First-principles data

According to transition-state theory on HSE06-D3(BJ)//r2SCAN+rVV10, the reaction O-MoOCl3* + H2S → O-MoOCl2(SH)* + HCl (co-reactant's ligand exchange; following O-H* + MoOCl4 → O-MoOCl3* + HCl; the grafted Mo is bonded to one O of the surface) on α-cristobalite SiO<sub>2</sub>(101) terminated by 4.9 non-geminal single silanol groups per nm² (surface cell area 1.63 nm²) (remark: r2SCAN+rVV10 missed its lab check on barriers; the products lie above the transition state) has a log10[k(300 °C)/s⁻¹], starting from the adsorbed state of 7.8 and a log10[k(400 °C)/s⁻¹], starting from the adsorbed state of 8.5.